Calculated properties

| crystal | symmetry | system | functional | remark | result |
|---|---|---|---|---|---|
| CaRuAsF | P4/nmm | (100) surface, 6.0 Å film | vdW-DF | doubtful: it includes the strain energy of another functional's geometry | surface energy 1.23 J/m² |
| Mg4La2PtCu | Amm2 | Zn substituting for Cu, 1 in 4 | r2SCAN meta-GGA | - | substitution energy -0.13 eV |
| rhombohedral RbSbTe2 | R-3m | neutral interstitial fluorine, supercell size: 28 atoms, reference: pure elements | r2SCAN meta-GGA | - | formation energy -2.69 eV |
| orthorhombic Al3Co | Cmcm | - | r²SCAN+rVV10 | - | density of states within about 0.4 eV of the Fermi level 0.280 states/eV per atom |